First-principles data

formula, symmetry, functional, result
ZrTiO4, #1, r2SCAN, hole Frohlich coupling 3.58; hole polaron binding 321 meV; hole polaron mass 11 m_e
NdBi2O4I, #123, r2SCAN, hole Frohlich coupling 3.07; hole polaron binding 123 meV
InTa7O19, #188, r2SCAN, hole Frohlich coupling 3.55; hole polaron binding 287 meV; hole polaron mass 6.9 m_e
YZn3N3, #194, r2SCAN, hole Frohlich coupling 1.12; hole polaron binding 75 meV; hole polaron mass 1.1 m_e
Na3RhCl6, P-31c, r2SCAN, hole Frohlich coupling 9.95
SiC, #156, r2SCAN, hole Frohlich coupling 0.596; hole polaron binding 73 meV; hole polaron mass 1.2 m_e
CaY2Ge4O12, Cmme, r2SCAN, hole Frohlich coupling 7.66
HoMoO4Br, #2, r2SCAN, hole Frohlich coupling 7.27